Mg6InAl (space group P4/mmm) | mBEEF | volume 21.2 Å³/atom
Zr₂Pd₄ZnAl (space group P3̄m1) | DFT (r2SCAN) | density 8.545 g/cm³ | mean distance to the nearest neighbour 2.643 Å | lattice constant a 4.281 Å | lattice constant c 8.575 Å | mean distance from the Pd site to its 11 nearest neighbours 2.782 Å
Ba₂SrSO₆ (space group Fm3̄m) | DFT (PBEsol) | Poisson's ratio (Hill average) 0.282 | longitudinal speed of sound in a polycrystal 5.911 km/s | transverse speed of sound in a polycrystal 3.259 km/s | elastic Debye temperature 454.9 K
Y₂ScN₂ (space group Cm) | PET-OMat-S (machine-learned potential) | formation energy -1.43 eV/atom